{"compound": "PbSi3CGe3", "space_group": "Amm2", "method": "LDA", "electronic density of states near the Fermi level (within about 0.2 eV) [states/eV per atom]": 0.272}
{"compound": "TiCoPtGa", "space_group": "I-4m2", "system": "at 8 GPa", "method": "TM", "electronic density of states near the Fermi level (within about 0.2 eV) [states/eV per atom]": 0.313, "average Fermi velocity [10⁵ m/s]": 2.455}
{"compound": "NiC2N2SeS", "space_group": "Cm", "method": "r²SCAN", "net magnetic moment μ [μ_B/atom]": 0.29}
{"compound": "T′-La2CuO4", "space_group": "I4/mmm", "system": "-2% biaxial strain in the (001) plane", "method": "revTPSS", "calculated band gap [eV]": 0.00}
{"compound": "MnCoS2", "space_group": "P-4m2", "method": "r2SCAN+SOC", "calculated band gap [eV]": 0.00}
{"compound": "RbBaAs", "space_group": "P4/nmm", "method": "GGA-PBEsol", "elastic stiffness coefficient c33 [GPa]": 34.50, "elastic stiffness coefficient c44 [GPa]": 4.86, "Poisson's ratio (Voigt–Reuss–Hill average)": 0.315, "isotropic aggregate V_P [km/s]": 2.714, "speed of sound (shear waves, polycrystal) [km/s]": 1.410, "θ_D from elastic constants [K]": 134.9}
{"compound": "Sc3ZrCu2", "space_group": "P4/mmm", "system": "+1.2% biaxial strain in the (001) plane", "method": "GGA-PBEsol", "calculated band gap [eV]": 0.00}
{"compound": "ordered InP0.75Sb0.25", "space_group": "P-43m", "method": "r²SCAN", "m_e* [m₀]": 0.04}
{"compound": "K4Cu4Se3S", "space_group": "Imm2", "method": "LDA", "remark": "doubtful: it includes the strain energy of another functional's geometry", "KCuSe–KCuS mixing energy (P63/mmc endmembers as reference) [meV/atom]": 4.511}
{"compound": "Nb2TiC3", "space_group": "Immm", "method": "r2SCAN+SOC", "electronic density of states near the Fermi level (within about 0.2 eV) [states/eV per atom]": 0.314}
{"compound": "Sn2Ge3Se6", "space_group": "C2", "method": "HSE", "average volume per atom [Å³ per atom]": 26.4}
{"compound": "Ge3C", "space_group": "P3m1", "method": "r²SCAN", "phonon-limited basal-plane resistivity at 300 K [μΩ·cm]": 42.77, "c-axis ρ_e-ph at 300 K [μΩ·cm]": 122.7, "λ_ep": 0.293, "electronic mean free path ℓ at 300 K [nm]": 9.043}